crystal, space group, theory, bulk modulus B0 [GPa]
Cu2SiTe2Se, Imm2, r2SCAN+rVV10, 65